Crystal & Space group & System & Method & Remark & Result & experiment \\
\hline
zinc-blende GaP & - & complex formed by a gallium vacancy and sulfur substituting for phosphorus (VGa–SP) & DFT-r2SCAN & v_Ga can rearrange into a lower defect & pairing energy ((S$_{P}$-V$_{Ga}$) (q = 0) formed from S$_{P}$ (q = +1) + V$_{Ga}$ (q = -1), positive if bound) 1.19 eV; pairing energy ((S$_{P}$-V$_{Ga}$) (q = -1) formed from S$_{P}$ (q = +1) + V$_{Ga}$ (q = -2), positive if bound) 1.44 eV; pairing energy ((S$_{P}$-V$_{Ga}$) (q = -2) formed from S$_{P}$ (q = +1) + V$_{Ga}$ (q = -3), positive if bound) 1.70 eV & - \\
pyroxene SrCoGe$_2$O$_6$ & - & (11-1) face, terminated by SrO over O & r2SCAN+U & - & surface energy 0.97 J m⁻² & - \\
wurtzite-derived ZnSiN$_2$ & - & silicon vacancy (VSi), growth conditions giving the lowest defect formation energy & r2SCAN with HSE06 band edges & further charges may be stable & formation energy with the Fermi level at midgap 7.72 eV & - \\
BaMg$_5$Bi$_4$ & P-3m1 & lithium substituting for magnesium (LiMg), on the 1b lattice site at 0, 0, 0.5 & DFT-HSE06 & - & E(-/0) - E$_{VBM}$ 0.00 eV; E$_{CBM}$ - E(-/0) 0.59 eV & - \\
Y$_2$O$_2$(SO$_4$) & C2/c & (310) face, terminated by O over 4 O & DFT-r2SCAN & - & surface energy 0.74 J m⁻² & - \\
LuOAt & P4/nmm & - & r2SCAN+rVV10 & - & theoretical electronic band gap of a single layer 2.98 eV; theoretical monolayer direct band gap 3.48 eV; theoretical E$_g$ (monolayer, with SOC) 2.48 eV & - \\
TaGe$_2$ & P6$_2$22 & - & DFT-r2SCAN & - & theoretical SOC-corrected band gap 0.00 eV & band gap 0 eV (C40, a metal, no gap) \\
Cu$_3$VTe$_3$S & R3m & (02-21) face, terminated by Cu over 2 Cu & DFT-r2SCAN & - & WF 5.53 eV & - \\